With r²SCAN, we obtain for ordered Ba0.5Sr1.5NiH4 (#38) a cell volume per atom of 15 Å³ per atom. Calculations on CaMg2CdTe4 (#139) with PET-MAD-S 1.6 (machine-learned potential) yield a cell volume per atom of 29 Å³ per atom. Calculations on BaGaAlSe4 (#125) with SCAN+rVV10 yield a cell volume per atom of 29 Å³ per atom. Calculations on Cd2Hg2ZnSe3S2 (Cm) with GGA-PBEsol yield a cell volume per atom of 26 Å³ per atom. Calculations on YNiAl2 (#65) with GGA-PBEsol yield a cell volume per atom of 18 Å³ per atom. With GGA-PBEsol, we obtain for Sc4Au2CuGa (#166) a cell volume per atom of 18 Å³ per atom. Calculations on FeNi5 (#10) with GGA-PBEsol yield a cell volume per atom of 11 Å³ per atom. Calculations on Au2AgZn4 (#166) with SevenNet-l3i5 (machine-learned potential) yield a cell volume per atom of 18 Å³ per atom. With MACE-MPA-0 (machine-learned potential), we obtain for Ba2CuZn (#38) a cell volume per atom of 34 Å³ per atom. Calculations on MgHfSn2 (#166) with GGA-PBEsol yield a cell volume per atom of 22 Å³ per atom. Calculations on MgZrSc5Sn (#38) with HSE06 yield a cell volume per atom of 23 Å³ per atom. Calculations on ordered Cd0.4Zn0.6Se0.1S0.3Te0.6 (#8) with r²SCAN yield a cell volume per atom of 28 Å³ per atom.